Calculated properties

AuMg6Zn [I4/mmm] was studied in r²SCAN, where its electric field gradient (EFG) Vzz at gold nuclei equals 2.31 ×10²¹ V/m², its asymmetry parameter of the electric field gradient at Au equals 0.00, its Au quadrupolar coupling constant CQ (absolute value) equals 30.6 MHz and its maximum gold nuclear quadrupole resonance (NQR) frequency equals 15.3 MHz.
Au2F5 [C2/c] was studied in r²SCAN, where its electric field gradient (EFG) Vzz at gold nuclei equals -17.2 ×10²¹ V/m², its asymmetry parameter of the electric field gradient at Au equals 0.74, its Au quadrupolar coupling constant CQ (absolute value) equals 228 MHz and its maximum gold nuclear quadrupole resonance (NQR) frequency equals 124 MHz.
IrLaPt [Imma] was studied in r²SCAN, where its electric field gradient (EFG) Vzz at iridium nuclei equals -21.3 ×10²¹ V/m², its asymmetry parameter of the electric field gradient at Ir equals 0.03, its Ir quadrupolar coupling constant CQ (absolute value) equals 421 MHz, its maximum iridium nuclear quadrupole resonance (NQR) frequency equals 210 MHz, its electric field gradient (EFG) Vzz at platinum nuclei equals -26.5 ×10²¹ V/m² and its asymmetry parameter of the electric field gradient at Pt equals 0.04.
C17H14AuClN2 [P-1] was studied in r2SCAN+rVV10, where its electric field gradient (EFG) Vzz at gold nuclei equals -65.6 ×10²¹ V/m², its asymmetry parameter of the electric field gradient at Au equals 0.04, its Au quadrupolar coupling constant CQ (absolute value) equals 868 MHz and its maximum gold nuclear quadrupole resonance (NQR) frequency equals 434 MHz.
AuC2GeNb4 [P-6m2] was studied in r²SCAN, where its electric field gradient (EFG) Vzz at carbon nuclei equals -0.07 ×10²¹ V/m².
Within r2SCAN+rVV10, AuBaLaS2Te [Cmcm] is found to have an electric field gradient (EFG) Vzz at lanthanum nuclei of -5.83 ×10²¹ V/m².
AsAuF6 [C2/c] was studied in r²SCAN, where its electric field gradient (EFG) Vzz at gold nuclei equals -9.81 ×10²¹ V/m², its asymmetry parameter of the electric field gradient at Au equals 0.37, its Au quadrupolar coupling constant CQ (absolute value) equals 130 MHz and its maximum gold nuclear quadrupole resonance (NQR) frequency equals 66.3 MHz.
Ir3Zn4 [P63/m] was studied in r²SCAN, where its electric field gradient (EFG) Vzz at iridium nuclei equals -2.42 ×10²¹ V/m², its asymmetry parameter of the electric field gradient at Ir equals 0.29, its Ir quadrupolar coupling constant CQ (absolute value) equals 47.8 MHz and its maximum iridium nuclear quadrupole resonance (NQR) frequency equals 24.3 MHz.
Within r²SCAN, BaH8Mg2Os [P42/mmc] is found to have an electric field gradient (EFG) Vzz at osmium nuclei of -12.9 ×10²¹ V/m², an asymmetry parameter of the electric field gradient at Os of 0.00, an Os quadrupolar coupling constant CQ (absolute value) of 268 MHz and a maximum osmium nuclear quadrupole resonance (NQR) frequency of 134 MHz.
Within r2SCAN+rVV10, Cs2LiIrCl6 [P-3m1] is found to have an electric field gradient (EFG) Vzz at iridium nuclei of 0.54 ×10²¹ V/m², an asymmetry parameter of the electric field gradient at Ir of 0.00, an Ir quadrupolar coupling constant CQ (absolute value) of 10.7 MHz and a maximum iridium nuclear quadrupole resonance (NQR) frequency of 5.37 MHz.
La2AuGa4Al3 [P-4m2] was studied in r²SCAN, where its electric field gradient (EFG) Vzz at gold nuclei equals -12.4 ×10²¹ V/m² and its asymmetry parameter of the electric field gradient at Au equals 0.00.
Within r²SCAN, FeIrPtTa [Pmmm] is found to have an electric field gradient (EFG) Vzz at tantalum nuclei of 3.91 ×10²¹ V/m², an asymmetry parameter of the electric field gradient at Ta of 0.72 and a Ta quadrupolar coupling constant CQ (absolute value) of 300 MHz.
Within r²SCAN, AuSb2Zn [Cm] is found to have an electric field gradient (EFG) Vzz at gold nuclei of -21.7 ×10²¹ V/m², an asymmetry parameter of the electric field gradient at Au of 0.01, an Au quadrupolar coupling constant CQ (absolute value) of 287 MHz and a maximum gold nuclear quadrupole resonance (NQR) frequency of 144 MHz.
Within r²SCAN, AuGa2In [P21/m] is found to have an electric field gradient (EFG) Vzz at gold nuclei of 14.2 ×10²¹ V/m², an asymmetry parameter of the electric field gradient at Au of 0.49, an Au quadrupolar coupling constant CQ (absolute value) of 188 MHz and a maximum gold nuclear quadrupole resonance (NQR) frequency of 97.8 MHz.
Within r²SCAN, AuZn8Zr3 [R3m] is found to have an electric field gradient (EFG) Vzz at gold nuclei of -0.61 ×10²¹ V/m², an asymmetry parameter of the electric field gradient at Au of 0.00, an Au quadrupolar coupling constant CQ (absolute value) of 8.13 MHz and a maximum gold nuclear quadrupole resonance (NQR) frequency of 4.07 MHz.
Within r²SCAN, IrNi5Rh4 [C2/m] is found to have an electric field gradient (EFG) Vzz at iridium nuclei of -3.05 ×10²¹ V/m², an asymmetry parameter of the electric field gradient at Ir of 0.80, an Ir quadrupolar coupling constant CQ (absolute value) of 60.2 MHz and a maximum iridium nuclear quadrupole resonance (NQR) frequency of 33.1 MHz.